First-principles data

1. rutile GeO2 in P42/mnm, (001) surface, 8.7 Å film: DFT (PBE) electron affinity 6.60 eV
2. rutile MgF2 in P42/mnm, (101) surface, 7.7 Å film: HSE06@PBE electron affinity 1.87 eV
3. rhombohedral GeBiSbTe4 in R3m, no. 160, two-dimensional crystal, 2L: r²SCAN+rVV10 (remark: doubtful) electron affinity 5.23 eV
4. M'-YTaO4 in P2/c, (010) surface, 16.6 Å film: DFT (PBE) electron affinity 3.43 eV
5. zinc-blende SiGe in F-43m, (110) surface, 5.9 Å film, hydrogen-capped: DFT (PBE) electron affinity 3.13 eV
6. In3PAs2 in Imm2, (100) surface, 8.5 Å film: AM05 electron affinity 3.93 eV
7. aluminum nitride in F$\bar{4}$3m, (110) facet, 9.3 Å thick: DFT (PBE) electron affinity 3.11 eV [observed: AlN (P63mc): electron affinity = 1.9 eV]
8. HfZrS$_{4}$ in P2$_{1}$/m, (010) facet, 7.5 Å thick: DFT (PBEsol) electron affinity 4.49 eV
9. strontium cerate in P3m1, (11$\bar{2}$0) facet, 5.8 Å thick: DFT (PBE) electron affinity 2.34 eV
10. rock-salt cesium chloride, (110) facet, 22.5 Å thick: DFT (PBEsol) electron affinity 1.29 eV
11. zinc silicon nitride in P3m1, (11$\bar{2}$0) facet, 7.7 Å thick: r²SCAN+D3(BJ) electron affinity 3.84 eV
12. silver nitrite in Imm2, isolated sheet, 2-layer-thick film: HSE06@PBE electron affinity 4.90 eV
13. silica in I$\bar{4}$, (110) facet, 12.5 Å thick: DFT (PBEsol) electron affinity 4.40 eV [observed: SiO2 (phase not stated): electron affinity = 0.9 eV]
14. 6H-cadmium iodide in P$\bar{3}$m1, isolated sheet, layer count 1: DFT-LDA electron affinity 4.03 eV
15. indium monosulfide in C2/m, isolated sheet, 2-layer-thick film: DFT-LDA electron affinity 4.18 eV
16. beta-germanium nitride in P6$_{3}$/m, (0001) facet, 7.8 Å thick: DFT (PBEsol) electron affinity 5.28 eV